Calculated properties

[hybrid DFT (HSE06)] L10 IrTa, (110) surface plane, 6.0 Å film: D(E) averaged from about 0.2 eV below to about 0.2 eV above EF = 0.928 states/eV per atom
[DFT (LDA)] Mg5SrSeS5 (P1) (remark: doubtful): conduction-band effective mass = 0.41 m_0
[DFT (PBEsol)] GaRhMg4 (I4/mcm): D(E) averaged from about 0.4 eV below to about 0.4 eV above EF = 0.385 states/eV per atom
[optB86b-vdW] Mg6RhAg (I4/mmm): D(E) averaged from about 0.2 eV below to about 0.2 eV above EF = 0.340 states/eV per atom
[hybrid DFT (HSE06)] delafossite copper indium oxide, Zn replacing In, 1 in 7: calculated maximum gap around the Fermi energy = 1.205 eV, calculated electronic gap between occupied and empty levels = 0.000 eV, total spin moment ms of the cell = 1 μB, maximum spin magnetic moment on a single atom = 0.187 μB
[r²SCAN+rVV10] Sn4AuPd2 (R-3m), (0001) surface plane, 9.2 Å film (remark: doubtful: it includes the strain energy of another functional's geometry): surface formation energy = 1.07 J/m^2
[hybrid DFT (HSE06)] bismuth niobate (BiNbO4) (P-1), Fe replacing Bi (7-fold site), 1 in 4: a-axis lattice constant = 5.427 Å, b = 7.631 Å, c-axis length = 8.064 Å, mean dopant-site bond length (CN = 7) = 2.334 Å, volume change per atom = -1.820 %
[hybrid DFT (HSE06)] ordered InSe0.5S0.5 (Pmn21), (110) surface plane, 11.4 Å film: calculated band gap = 1.35 eV
[DFT (PBEsol)] AuRhSr2C (P4/mmm): calculated band gap = 0.00 eV
[HSEsol] Ga2S2Te (Cc), (010) surface plane, 13.9 Å film: calculated band gap = 1.75 eV
[r²SCAN+SOC] PtPd2Te6 (R-3): D(E) averaged from about 0.2 eV below to about 0.2 eV above EF = 0.476 states/eV per atom
[PBEsol+D3] silver thiophosphate (Ag3PS4) (Pmn21) (remark: doubtful: it includes the strain energy of another functional's geometry): formation energy from the elements = -0.27 eV atom⁻¹
[hybrid DFT (HSE06)] zinc-blende beryllium selenide (F-43m), I replacing Se, 6.25% I: calculated maximum gap around the Fermi energy = 3.071 eV, calculated electronic gap between occupied and empty levels = 0.000 eV; vs observed: undoped BeSe (F-43m): band gap = 4.2 eV
[DFT (r2SCAN)] potassium bismuth sulfide (KBiS2) (P-3m1), (10-10) surface plane, 7.0 Å film: EA = 3.36 eV
[DFT (PBEsol)] Sc6Sb2As3Te (C2/m), neutral Te antisite on the As site (site 1 of 2), 36-atom cell, from the pure elements: defect formation enthalpy ΔHf = 0.56 eV
[TPSS] BiOsSe (P21/c), (010) surface plane, 16.0 Å film (remark: doubtful: it includes the strain energy of another functional's geometry): surface formation energy = 0.95 J/m^2
[r²SCAN+D3(BJ)-ATM] lithium gallate (LiGaO2) (I-42d), (110) surface plane, 7.9 Å film: EA = 3.26 eV
[DFT (PBEsol)] ZrCaSi2O7 (C2): bulk modulus B = 141 GPa
[SevenNet-0 (machine-learned potential)] CuAgSrBaO4 (Pmmm): Voigt–Reuss–Hill shear modulus = 35.64 GPa, VRH-averaged elastic modulus E = 92.98 GPa, maximum phonon frequency at Γ (simulation cell) = 421.5 cm^-1, energy of mixing ΔE_mix (reference states: Sr2AgCuO4 and Ba2AgCuO4, both in space group P4/mmm) = 8.260 meV/atom, Poisson's ratio (Voigt–Reuss–Hill average) = 0.304, polycrystalline longitudinal sound velocity = 4.544 km/s
[DFT (r2SCAN)] Zr2Al3 (P4/m), (110) surface, 18.7 Å film: surface formation energy = 2.20 J/m^2
[hybrid DFT (HSE06)] ZnPd6Si (I4/mmm): D(E) averaged from about 0.2 eV below to about 0.2 eV above EF = 0.334 states/eV per atom
[DFT (PBEsol)] Ta2FeIr2NiZn2 (P-4m2): D(E) averaged from about 0.4 eV below to about 0.4 eV above EF = 0.477 states/eV per atom
[DFT (r2SCAN)] MgScPdNi (F-43m), neutral Ni vacancy, 32-atom cell: D(E) averaged from about 0.4 eV below to about 0.4 eV above EF = 0.599 states/eV per atom
[DFT (r2SCAN)] MgAg3ZnGa (P21/m), (100) surface, 22.2 Å film: D(E) averaged from about 0.2 eV below to about 0.2 eV above EF = 0.287 states/eV per atom